Crystal & Case & Theory & Remark & Result \\
\hline
slab model of the tetragonal ZrO$_2$ (101) surface (P42/nmc, free-standing, 6 cation layers) & indices based on a 3.6 × 3.6 × 5.2 Å unit cell, no adsorbates, 2 Gd_Zr + 1 V_O per 45 Å² cell, dopants at the slab center & LDA on r²SCAN+rVV10 geometries & not checked against measurements; the doped film is only metastable & E$_{sol}$ (from bixbyite Gd$_2$O$_3$, releasing m-ZrO$_2$) -0.256 eV per Gd; unsigned change in vacuum-level step relative to the undoped film 0.05 eV \\
isolated slab with 6 metal-atom layers built from bulk P21/c Hf$_{0.5}$Zr$_{0.5}$O$_2$ in the ($\bar{1}$11) orientation & Hf and Zr in alternate planes, bare, doped with 2 Gd for Hf and 1 O vacancy per 44 Å² cell, dopants in the middle layers & PBEsol on r²SCAN+rVV10 geometries & not checked against measurements & E$_{sol}$ (from bixbyite Gd$_2$O$_3$, releasing m-HfO$_2$) 0.687 eV per Gd; unsigned change in vacuum-level step relative to the undoped film 0.44 eV \\
substrate-free HfO$_2$ film with a thickness of 6 cation layers, cut parallel to the (100) plane of the polar Pca21 crystal & polar axis c, 1×2 cell, bare, doped with 2 Gd for Hf and 1 O vacancy per 51 Å² cell, dopants in the middle layers & LDA on r²SCAN+rVV10 geometries & not checked against measurements; the doped film is only metastable & E$_{sol}$ (from bixbyite Gd$_2$O$_3$, releasing m-HfO$_2$) 0.584 eV per Gd; unsigned change in vacuum-level step relative to the undoped film 0.39 eV \\